* gas-phase dissociative ionization e⁻ + InMe2(nBu) → InMe2 + nBu⁺ (rearranged) + 2 e⁻: B2GP-PLYP-D3(BJ)//ωB97X-D3(BJ) (remark: not checked against measurements) 0 K thermochemical limit for the reaction 9.56 eV
* appearance of Br⁺ from gaseous CF2ClBr under electron impact (co-products: CF2Cl + 2 e⁻): r2SCAN-D4//ωB97X-D3(BJ) 0 K thermochemical limit for the reaction 14.47 eV
* dissociative electron attachment to gas-phase SeHBr yielding Br⁻ and SeH: B2GP-PLYP-D3(BJ)//ωB97X-D3(BJ) (remark: not checked against measurements) 0 K thermochemical limit for the reaction -1.21 eV
* dissociative ionization of gaseous Y(NH2) to Y + NH2⁺ + 2 e⁻ by electron impact: r2SCAN-D4//ωB97X-D3(BJ) (remark: not checked against measurements; an atom's spin-orbit lowering may be too small) 0 K thermochemical limit for the reaction 15.00 eV
* the gas-phase dissociative electron attachment e⁻ + SiH3(tBu) → SiH3 + tBu⁻: r2SCAN-D4//ωB97X-D3(BJ) (remark: not checked against measurements) 0 K thermochemical limit for the reaction 3.17 eV
* the gas-phase dissociative ionization e⁻ + SnF3(OH) → SnF3⁺ + OH + 2 e⁻: B2GP-PLYP-D3(BJ)//ωB97X-D3(BJ) (remark: not checked against measurements) 0 K thermochemical limit for the reaction 13.78 eV
* gas-phase EI fragmentation pathway IrBr(CO) + e⁻ → [IrBr]⁺ + CO + 2e⁻: PBE0-D3(BJ)//ωB97X-D3(BJ) (remark: not checked against measurements) 0 K thermochemical limit for the reaction 11.58 eV
* Cl-atom loss on electron ionization of gaseous SeCl4 (products: SeCl3⁺ + Cl + 2 e⁻): ωB97M-V//ωB97X-D3(BJ) (remark: not checked against measurements) 0 K thermochemical limit for the reaction 9.87 eV
* dissociative electron attachment to gas-phase PClBr2 yielding Cl⁻ and PBr2: B2GP-PLYP-D3(BJ)//ωB97X-D3(BJ) (remark: not checked against measurements) 0 K thermochemical limit for the reaction -0.38 eV
* the gas-phase dissociative electron attachment e⁻ + BCl2(OH) → BCl2 + OH⁻: ωB97M-V//ωB97X-D3(BJ) (remark: not checked against measurements) 0 K thermochemical limit for the reaction 4.66 eV
* gas-phase dissociative ionization e⁻ + MoCp2(OMe)2 → MoCp(OMe)2⁺ + Cp + 2 e⁻: B2GP-PLYP-D3(BJ)//ωB97X-D3(BJ) (remark: not checked against measurements) 0 K thermochemical limit for the reaction 8.20 eV
* gas-phase dissociative ionization e⁻ + TiCl2(NMe2) → TiCl(NMe2)⁺ + Cl + 2 e⁻: r2SCAN-D4//ωB97X-D3(BJ) (remark: not checked against measurements) 0 K thermochemical limit for the reaction 11.65 eV